Computed values

Ba₂Rh₂Si in C2/c
functional: r2SCAN
elastic shear modulus: 15.2 GPa
tensile modulus: 41.1 GPa
Poisson's ratio (μ): 0.35
mass per unit volume: 6.76 g/cm3
bulk modulus B: 42.8 GPa
universal anisotropy index A^U: 0.97